Computed values

| Compound | Symmetry | Case | Functional | Result | experiment |
|---|---|---|---|---|---|
| half-Heusler LuNiSb | F-43m, no. 216 | carriers: holes | a thermal average over PBEsol's bands (fitted to HSE06's, with spin-orbit coupling) | hole transport effective mass m*σ from HSE06 bands 0.304 m_e | - |
| ScInO3 | R-3 | - | DFT (r2SCAN) | electronic contribution to the dielectric constant from r2SCAN 4.32 | - |
| Ag2SiO3 | P21/c | - | DFT (r2SCAN) | D_calc 6.04 g/cm³; formation energy with respect to competing phases 36 meV per atom; cohesive energy per atom 4.71 eV atom⁻¹ | Ag2SiO3 (orthorhombic, P212121): density 6070 kg/m³ |
| K3Ta3O6(BO3)2 | P-62m | temperature: 300, grain: 20 | DFT (r2SCAN) | lattice thermal conductivity along the most conductive direction at 300 K (BTE, r2SCAN) 4.62 W m-1 K-1; r2SCAN-BTE orientationally averaged lattice thermal conductivity at 300 K in the isotopically pure limit 2.53 W m-1 K-1; r2SCAN BTE 4ph share of heat-carrying phonon scattering at T = 300 K 17.0 %; phonon mean free path at 50% cumulative lattice thermal conductivity at 300 K (BTE, r2SCAN) 8.0 nm; phononic thermal conductivity κph parallel to the crystallographic a axis at 300 K from the BTE at the r2SCAN level 1.46 W m-1 K-1; b-axis κl at T = 300 K obtained by solving the BTE with the r²SCAN functional 1.46 W m-1 K-1 | - |
| Mg31CoO32 | R-3m, no. 166 | - | r²SCAN+U | mean atomic volume 9.3 A^3/atom | - |
| BaHfN2 | P4/nmm, no. 129 | - | HSEsol | ε(0) 26.9 | - |
| MgRhGa | P-3m1, no. 164 | (10-12) face | DFT (r2SCAN) | surface energy γ 0.98 J/m2 | - |
| Si3As4O12 | C2, no. 5 | (001) face | r²SCAN+rVV10 | surface energy γ 0.31 J/m2 | - |